DFT results

r²SCAN gives an O atom (bonded to 1 In, 1 Ga and 2 Zn; 2.65 Å from the defect) at an O vacancy with one H 4.2 Å away (charge -1; as H on metal; the missing O was bonded to 2 In, 1 Ga and 1 Zn; the metals nearest to the vacant site are In at 1.6 Å, In at 2.0 Å, Zn at 2.2 Å, Ga at 3.3 Å and Ga at 3.4 Å) in amorphous InGaZnO4 (remark: not checked against measurements; a learned potential made the glass; metals trap two of the electrons, and in HSE06 such forms are almost never as stable as charge +1; without the cell's charged background, about 0.2 eV higher per unit of positive charge; with the core hole its sign may differ) an initial-state O 1s binding-energy shift (relative to its element's mean in the defect-free film) of -0.02 eV and an initial-state O 1s binding-energy shift (relative to the same atom without the defect) of 0.16 eV.
r²SCAN predicts that an O atom (bonded to 1 In and 2 Ga; 3.43 Å from the defect) at interstitial H (charge +1; as a hydroxyl; nearest metals Ga at 2.5 Å, In at 2.6 Å, Ga at 2.7 Å, Ga at 2.8 Å and In at 3.2 Å) in amorphous indium gallium oxide with an atomic In:Ga ratio of 1:2 (remark: not checked against measurements; a learned potential made the glass; without the cell's charged background, about 0.2 eV higher per unit of positive charge; with the core hole its sign may differ) has an initial-state O 1s binding-energy shift (relative to its element's mean in the defect-free film) of 0.20 eV and an initial-state O 1s binding-energy shift (relative to the same atom without the defect) of 0.16 eV.
r²SCAN gives an O atom (bonded to 1 Ga and 3 Zn; 2.94 Å from the defect) at an O vacancy with one H 3.6 Å away (charge -1; as H on metal; the missing O was bonded to 3 In and 1 Ga; the metals nearest to the vacant site are Zn at 1.5 Å, Ga at 1.6 Å, In at 2.5 Å, Zn at 2.8 Å and Zn at 3.5 Å) in amorphous phase of In-Ga-Zn-O with 3:1:2 cation stoichiometry (remark: not checked against measurements; a learned potential made the glass; it may ionize in a larger cell; metals trap two of the electrons, and in HSE06 such forms are almost never as stable as charge +1; without the cell's charged background, about 0.2 eV higher per unit of positive charge; with the core hole its sign may differ) an initial-state O 1s binding-energy shift (relative to its element's mean in the defect-free film) of 0.44 eV and an initial-state O 1s binding-energy shift (relative to the same atom without the defect) of 0.00 eV.
r²SCAN gives an O atom (bonded to 1 In and 4 Zn; to 4 Zn without the defect; 3.81 Å from the defect) at an O vacancy holding one H (charge -1; as H on metal; the missing O was bonded to 2 In and 2 Zn; nearest metals Zn at 1.8 Å, In at 2.3 Å, In at 2.4 Å, Zn at 2.7 Å and Zn at 3.6 Å) in amorphous indium zinc oxide with an atomic In:Zn ratio of 1:5 (remark: not checked against measurements; a learned potential made the glass; it may ionize in a larger cell; metals trap two of the electrons, and in HSE06 such forms are almost never as stable as charge +1; without the cell's charged background, about 0.2 eV higher per unit of positive charge; with the core hole its sign may differ) an initial-state O 1s binding-energy shift (relative to its element's mean in the defect-free film) of 0.01 eV and an initial-state O 1s binding-energy shift (relative to the same atom without the defect) of 0.05 eV.